DFT results

1. Ag₃AsS₄ in Pmn2₁, #31: r2SCAN+D4 calculated Eg (direct) 1.013 eV
2. CsCu₂BiCl₆ in R3̄, #148: DFT-HSE06 calculated Eg (direct) 3.534 eV
3. La₄O₄TeS in Cmmm, #65, biaxial ε∥ = +0.8%, (100) plane: DFT-r2SCAN calculated Eg (direct) 2.810 eV
4. HfSn3O8 in P-4m2, -1.5% uniaxial strain along [001]: DD-r2SCANH calculated Eg (direct) 5.566 eV